{"compound": "a single W adatom on Cu(111) under 1.5% of biaxial tension", "method": "r2SCAN+rVV10", "shortest distance to an Cu atom at the transition state of the lowest-barrier hop [Å]": 2.46, "height above the topmost atom of the clean surface at the saddle point of the lowest-barrier hop [Å]": 1.92, "net Bader charge at the saddle point of the lowest-energy hopping path [e]": 0.26, "adatom spin moment magnitude (Hirshfeld) at the lowest-barrier hopping saddle point [Bohr magnetons]": 3.72}